Computed values

crystal	space group	case	method	result
orthorhombic hafnium germanate	Cmmm	-3.6% biaxial strain in the (100) plane, other dimensions held	r2SCAN	median ħω of optical transitions 11.14 eV; total energy per atom referenced to zero strain 60.90 meV/atom; avg. in-plane stress (+ = tension) -26.76 GPa
orthorhombic Ta3Pd	Cmmm	at 4 GPa	PET-OMat-S (machine-learned potential)	cell volume per atom 17.0 Å3/atom
orthorhombic Mg3VO4	Cmmm	-	PBEsol+DMFT	largest screened d-shell local moment in the paramagnetic phase 2.908 μ_B; largest instantaneous d-electron local moment 2.984 μ_B
monoclinic InAuAs2	C2/m	+1.6% biaxial strain in the (001) plane	vdW-DF2	electronic density of states near the Fermi level (within about 0.2 eV) 0.246 states/eV per atom; average Fermi velocity 8.405 10⁵ m/s